Ga–P bond cleavage in Ga(OH)2(H2O)-PH2 (GaP cluster model) by acetic acid in aqueous solution, 1 M etchant, 3 more waters treated explicitly, bond from the metal to the incoming group forms first; ωB97M-V/SMD//B3LYP-D4 (remark: this method missed its lab check; the metal has fewer neighbors than in many solids, so may react far more easily than its film; the metal may hold too few waters; ωB97M-V's barriers on metals are below measured ones); gas-phase electronic part of the Gibbs energy barrier at 25 °C: 96.0 kJ/mol; continuum solvation part of the Gibbs energy barrier at 25 °C: -14.2 kJ/mol; zero-point part of the Gibbs energy barrier at 25 °C: -11.9 kJ/mol; thermal enthalpy part of the Gibbs energy barrier at 25 °C: -2.9 kJ/mol; entropic (-TΔS) part of the Gibbs energy barrier at 25 °C: 6.7 kJ/mol